DFT results

Within r2SCAN+rVV10, an isolated Cl adatom on Ta(100) is found to have a nearest-neighbour distance to Ta at the preferred adsorption site of 2.55 angstrom, an adatom height at the lowest-energy site, relative to the outermost atom of the clean surface of 2.15 angstrom, a Bader charge in the ground-state adsorption site of -0.74 e and an absolute value of the Hirshfeld-projected spin moment on the adatom, most stable site of 0.00 μ_B.